Within DFT (r2SCAN), La₇Cu₁₆CoO₃₂ (11-1) in P1 is found to have a surface energy of 1.3 J/m2. The (10-10) surface of In7Te10 in R32 was studied in r2SCAN+rVV10 (remark: perhaps lowered by a distortion), where its surface energy equals 0.4 J/m2. magnesium zirconate (11-20) in R3c was studied in r2SCAN+rVV10, where its surface energy equals 1.9 J/m2. Within r2SCAN+rVV10, PbLa₂S₄ (112) in I-42d is found to have a surface energy of 0.8 J/m2. Cu3Au-type TiZn₃ (110) was studied in DFT (r2SCAN), where its surface energy equals 1.6 J/m2. The (011) surface of Sr3Zn4Ge4 in Immm was studied in DFT (r2SCAN), where its surface energy equals 0.9 J/m2. Within r2SCAN+rVV10, Na₃SI (101) in Pnma is found to have a surface energy of 0.3 J/m2. Within r2SCAN+U, Ba₈SrCa₇Mo₈F₅₆ (10-1) in P1 is found to have a surface energy of 0.5 J/m2. Within DFT (r2SCAN), the (131) surface of Ti5Al2Sn in Fmmm is found to have a surface energy of 1.8 J/m2. Within DFT (r2SCAN), SrCaO₂ (111) in Pnma is found to have a surface energy of 1.0 J/m2. Nb₃N (001) in Pnma was studied in DFT-LDA, where its surface energy equals 3.0 J/m2. Ti₅GaSb₂ (112) in I4/mcm was studied in DFT (r2SCAN), where its surface energy equals 1.7 J/m2. The (100) surface of Mg4TeSe3 in Pmn21 was studied in r2SCAN+rVV10, where its surface energy equals 0.6 J/m2. Within DFT (r2SCAN), Fe₁₃Ge₂ (212) in P-1 is found to have a surface energy of 2.1 J/m2. The (010) surface of Mo2BC in Cmcm was studied in DFT (r2SCAN), where its surface energy equals 2.0 J/m2. Ba₂MgSeO₆ (311) in Fm-3m was studied in DFT (r2SCAN), where its surface energy equals 1.0 J/m2. pyrochlore yttrium dititanate (331) was studied in r2SCAN+rVV10, where its surface energy equals 1.5 J/m2. Ta₃In (321) in Pm-3n was studied in DFT (r2SCAN), where its surface energy equals 2.2 J/m2. Within DFT (r2SCAN), Ca₈Ti₇SiO₂₄ (121) in I4/m is found to have a surface energy of 1.2 J/m2. Within r2SCAN+rVV10, the (001) surface of CdSnGeAsP in P1 is found to have a surface energy of 0.8 J/m2. Within DFT (r2SCAN), the (001) surface of Ti3PtC in Cmcm is found to have a surface energy of 2.3 J/m2. Within r2SCAN+rVV10, the (211) surface of YHg in Pm-3m is found to have a surface energy of 1.3 J/m2. NaMoN₂ (101) in Pbca was studied in DFT (r2SCAN), where its surface energy equals 0.8 J/m2. CdAsP (121) in I2₁2₁2₁ was studied in DFT (r2SCAN), where its surface energy equals 0.6 J/m2.